First-principles data

Formula & Space group & Case & Theory & Remark & Result \\
\hline
F out-diffusion at Si-terminated ZrSi2(021) & - & axes c < a < b, 1.6 F atoms/nm², from its most stable site up to 2.58 Å deep to that on the surface & RPBE + harmonic transition-state theory on rescaled rev-vdW-DF2 geometries and vibrations & not checked against measurements & log10 of the rate constant in s⁻¹ (200 °C) 9.8; log10 of the rate constant in s⁻¹ (300 °C) 10.3; log10 of the rate constant in s⁻¹ (400 °C) 10.7 \\
fivefold-coordinated site on GaF3(01-12) & - & ligand transfer F* + Hhfac → hfac* + HF, which hands hfac to a top Ga atom (originally bonded to 5 F), 2.01 nm² cell & ωB97M-V//r2SCAN+rVV10 & r2SCAN+rVV10 missed its lab check on barriers; a lower path may exist & activation barrier (from the adsorbed state) 1.63 eV; transition-state energy (relative to the separated reactants) 0.02 eV; reverse barrier (from the adsorbed products) 1.21 eV \\
ligand-exchange reaction SiH(N(CH3)2)3 + Si2H6 → SiH2(N(CH3)2)2 + CH3N(CH3)SiH2SiH3 in the gas phase & - & - & PW6B95-D3(BJ)//ωB97X-D3(BJ) & not checked against measurements & activation enthalpy at 298 K (from separated reactants, singlet path) 82.8 kJ/mol \\
(101)-oriented alpha-cristobalite SiO2 with a silanol number of 4.9 OH/nm2 (all single silanols) & - & reaction O-SiMe2Cl* + NH3 → O-SiMe2(NH2)* + HCl (co-reactant's ligand exchange; following O-H* + SiMe2Cl2 → O-SiMe2Cl* + HCl; the grafted Si is bonded to one O of the surface), 1.63 nm² cell & RPBE//r2SCAN+rVV10 & not checked against measurements & adsorption energy before reaction (negative if bound) -0.30 eV; reaction energy (from the separated reactants to the separated products) 0.45 eV; reaction energy (from the separated reactants to the separated products, at the best site found) 0.35 eV; reaction energy (from the separated reactants to the adsorbed products, before desorption) 0.27 eV; desorption energy of the gaseous product 0.18 eV \\
rock salt AlN with C on 2.08% of the anion sites and O on 2.08% of the anion sites & - & stress-free, Al48CN46O cell & r2SCAN+rVV10 & - & volume per cation site 16.48 Å³ \\
H3PO4-mediated splitting of the Sn–O bond in the SnF3-OSi(OH)3 cluster model of tin silicate in aqueous media & - & 3 further explicit waters, etchant at 1 mol/L, a path on which the metal first binds the new group & ωB97M-V/SMD//B3LYP-D4 & this method missed its lab check; includes the metal's uptake of water; the metal may hold too few waters; forms with a further bridge, which can be much lower, were left out & Gibbs energy of the reactant complex relative to the separated reactants (25 °C) -122.8 kJ/mol; Gibbs energy of the first transition state relative to the separated reactants (Sn-O forms, 25 °C) -71.7 kJ/mol; Gibbs energy of the first intermediate relative to the separated reactants (with the bond whole and a new group other than water on the metal, 25 °C) -134.8 kJ/mol; Gibbs energy of the second intermediate relative to the separated reactants (with the bond whole and a new group other than water on the metal, 25 °C) -110.8 kJ/mol; Gibbs energy of the third transition state relative to the separated reactants (Sn-O breaks, 25 °C) -76.6 kJ/mol; Gibbs energy of the product complex relative to the separated reactants (25 °C) -124.6 kJ/mol \\
unpassivated InP(110) surface & - & etch step (*P)2(*PH)InCl → the surface without it + InCl(g) (InCl leaving; once the site has reacted with 1 HCl), 1.47 nm² cell & rev-vdW-DF2//r2SCAN+rVV10 & not checked against measurements & reaction energy (to the separated products) 2.20 eV \\
3-atom bismuth cluster adsorbed on θ-TaN(0001) whose next N sites are all filled by NH & - & unreacted with the surface & RPBE & the same calculation in r2SCAN+rVV10 missed its lab check; an idealized termination & energy of the heaped or upright form less the flat-lying form 0.00 eV \\
amorphous HfO2 between TiN(001) electrodes & - & O atom (bonded to 2 Hf at 2.03 to 2.17 Å and 1 Ti at 2.15 Å; bonded to the added Ti; 4.3 Å into the amorphous HfO2 from the electrode's outer plane) at Ti on Hf's site (2.1 Å into the amorphous HfO2 from the electrode's outer plane) in a stack & LAK ΔSCF on r2SCAN geometries & atoms' shifts narrowly missed their lab check; one small model of the interface; the stack has a lower, rebuilt form & core-level O 1s binding-energy shift (relative to the same atom without the defect) -0.54 eV \\
Ge & - & K_Ge & HSE06 hybrid DFT & an unsure finite-size correction; a charge may not be stable; not converged with the cell's size; unreliable, as a larger cell changes the relaxation energy greatly; this method missed its lab check on levels & relaxation energy (hole capture at charge -2) 0.19 eV \\
anatase TiO2 & I41/amd & Mn on Ti's site, charge +1, spin 2, about Cs symmetry, nucleus: O with 1 Mn at 1.84 Å and 2 Ti at 1.95 to 1.99 Å, 1.84 Å from the atom with the most spin & DD-PBE0 on HSE06 geometries & a lower, rearranged state exists; a state with opposed spins is lower; the ground state is unsure & isotropic ¹⁷O hyperfine coupling a 1.41 MHz; axial ¹⁷O hyperfine coupling b (A∥ = a + 2b) 2.69 MHz; quadrupole coupling eQVzz/h of ¹⁷O -4.07 MHz; net spin on the atom (in its Voronoi cell) 0.029 electrons \\
m-ZrO2 & - & Nb_Zr–Sc_Zr, in its lowest form at each charge & DD-r2SCAN & not checked against measurements & lowest principal value of the elastic dipole (positive if it expands the crystal) (charge 0) -8.6 eV; middle principal value of the elastic dipole (positive if it expands the crystal) (charge 0) -6.0 eV; highest principal value of the elastic dipole (positive if it expands the crystal) (charge 0) -4.4 eV \\
Si-N bond rupture at Si(NH2)2-NH in the Si(NH2)2NH(SiH2NH)3 ring by F⁻ in aqueous solution, as a cluster model of SiN_x & - & 3 further explicit waters, etchant at 1 mol/L, associative path & ωB97M-V/SMD//B3LYP-D4 & this method missed its lab check & electronic energy of the reactant complex relative to the separated reactants -48.2 kJ/mol; electronic energy of the first transition state relative to the separated reactants (Si-F forms) -13.2 kJ/mol; electronic energy of the first intermediate relative to the separated reactants (adduct) -47.5 kJ/mol; electronic energy of the second transition state relative to the separated reactants (H transfer) 14.6 kJ/mol; electronic energy of the second intermediate relative to the separated reactants (adduct) 0.0 kJ/mol; electronic energy of the third intermediate relative to the separated reactants (adduct) 0.0 kJ/mol \\
a regular Al-O bond near the interface of Al2O3 on As-terminated In0.5Ga0.5As(001) & - & 1.0 Å into the amorphous Al2O3 from interface 1, the upper As-terminated (001) face of In0.5Ga0.5As against Al2O3, total charge 0, reaction: Al-O + HCl → Al-Cl + H-O & HSE06 hybrid DFT & one path at one site in one model; the bonds that change differ from those named; an end point may not be fully relaxed; not checked against measurements & energy of the final state relative to the neutral site alone and HCl in the gas 0.25 eV \\
SiC & #216 & in tension along [210], other stresses relaxed & r2SCAN meta-GGA & - & shortest Si-C distance (among the unstrained crystal's neighbours, at the highest stress) 1.87 Å; longest Si-C distance (among the unstrained crystal's neighbours, at the highest stress) 2.18 Å \\
O vacancy near the o-Hf0.5Zr0.5O2(100)/a-SiO2 interface & - & 0.3 Å into the orthorhombic Hf0.5Zr0.5O2 from interface 2, total charge 0, reaction: the O vacancy + H2 → 2 H on its cations & r2SCAN + transition-state theory with a kT/h prefactor & one path at one site in one model; may include a change elsewhere in the stack; not checked against measurements & log10 of the zero-point-corrected forward rate per second (at 125 °C) 0.5; log10 of the zero-point-corrected forward rate per second (at 400 °C) 5.8; log10 of the zero-point-corrected reverse rate per second (at 125 °C) -3.9; log10 of the zero-point-corrected reverse rate per second (at 400 °C) 3.2 \\
monoclinic HfO2 & - & Ca_Hf–Ti_Hf, in its lowest form at each charge & r2SCAN meta-GGA & the pair may not be bound; its two charges lie on unlike sites or axes; not checked against measurements & transition level above valence band (-2/-3) 3.91 eV; pressure coefficient of the transition level's height above the valence band (-2/-3) 27 meV/GPa; pressure coefficient of the transition level's depth below the conduction band (-2/-3) -22 meV/GPa \\
amorphous In-Ga-Zn oxide (In:Ga:Zn = 2:3:1) & - & Ga atom (bonded to 5 O; 3.95 Å from the defect) at an O vacancy (charge +2; the missing O was bonded to 1 In, 1 Ga and 1 Zn; nearest metals Zn at 2.3 Å, In at 2.4 Å, Ga at 2.6 Å, In at 3.0 Å and In at 3.2 Å) & r2SCAN meta-GGA & not checked against measurements; a learned potential made the glass; includes a lasting rearrangement of the glass; without the cell's charged background, about 0.2 eV higher per unit of positive charge; with the core hole its sign may differ & initial-state Ga 1s binding-energy shift (relative to its element's mean in the defect-free film) 0.24 eV; initial-state Ga 1s binding-energy shift (relative to the same atom without the defect) 0.52 eV \\
a rearranged form of bare C54-TiSi2(001), after adsorbing 0.6 O per nm² & - & 1.57 nm² cell & RPBE//r2SCAN+rVV10 & a rebuilt layer, which a real surface needn't reach & work function 4.31 eV; change in work function from the unmodified surface 0.01 eV \\
Ru & P63/mmc & ordered alloy with Zr on 1 of 16 Ru sites, neutral Ru15Zr cell of symmetry P-6m2, in tension along [0001], other stresses relaxed & r2SCAN meta-GGA & run without spin, though a magnetic state lies lower at the highest stress & transverse strain (along [2-1-10], at 11.2% tensile strain) -2.2 %; transverse strain (along [2-1-10], at 12.5% tensile strain) -2.4 %; transverse strain (along [2-1-10], at 15% tensile strain) -2.8 % \\
(2×1) Si(100) with one hydrogen atom chemisorbed on each atom of the surface dimers & - & etch step (*Si)2(*SiH)Si• + CCl4(g) → (*Si)2(*SiH)SiCl + CCl3(g) (the dangling bond taking Cl from CCl4), 1.18 nm² cell & r2SCAN+rVV10 & - & length of the new Si-Cl bond in the product 2.08 Å \\
cubic Sc2O3 & - & N_O–Zr_Sc, in its lowest form at each charge & r2SCAN meta-GGA & not checked against measurements & relaxation volume (charge +1, Fermi level at the valence band top) 4.3 Å³; relaxation volume (charge +1, Fermi level at the conduction band bottom) 5.6 Å³ \\
monoclinic Ga2O3 & - & C_O–V_O, on the O site with 3 Ga neighbours at a mean 1.91 Å and the O site with 4 Ga neighbours at a mean 2.01 Å, net spin 1 μB at charge +1 and 0 μB at charge 0, in a metastable form at charge +1 & r2SCAN meta-GGA & one charge is never the lowest (negative U); the host also self-traps holes; such energies were too low in their lab check & vertical emission energy if radiative (hole capture at charge 0) 0.57 eV; vertical photoionization energy (hole release from charge +1) 2.82 eV \\
a single Ag adatom on Al(100) & - & - & RPBE & the same calculation in r2SCAN+rVV10 missed its lab check on barriers & hopping diffusion barrier in the easiest direction 0.490 eV; barrier for exchange with a surface atom 0.477 eV \\